Calculations on SbTeAt (P3m1) with r2SCAN+rVV10 yield a m_n* parallel to the (001) plane of 0.34 m_e and an effective mass of electrons along the crystallographic c axis of 0.52 m_e.